amorphous SiO$_2$ with 4.1 OH/nm², reaction [C5H15N2Si]* + Ru(tmm)(CO)3 → [C5H15N2Si]Ru(tmm)(CO)2* + CO (Ru(tmm)(CO)3 = tricarbonyl(trimethylenemethane)ruthenium) at a full inhibitor layer of tris(dimethylamino)(methyl)silane (bound by SiMe(NMe2)3 + H* → SiC5H15N2* + C2H7N; 1.4 per nm²), A = 1.45 nm² per cell by optB88-vdW//r²SCAN+rVV10 (remark: not checked against measurements; an unconfirmed saddle; one patch of a glass that a learned potential made; the slab has a lower form) → saddle-point energy relative to the isolated reactants 1.16 eV, E$_a$ from the adsorbed state 2.01 eV